## Y2SiC2N6 [C2/m]
PET-OMat-S (machine-learned potential) results
formation energy: -0.7 eV/atom

## Rb2TiBr4I2 [C2/m]
r2SCAN results
formation energy: -1.7 eV/atom

## Pt2Te3S [P-3m1]
rVV10 results
formation energy: -0.3 eV/atom

## Zr3VC2N2 [P-6m2]
HSE06 results
remark: doubtful: it includes the strain energy of another functional's geometry
formation energy: -1.2 eV/atom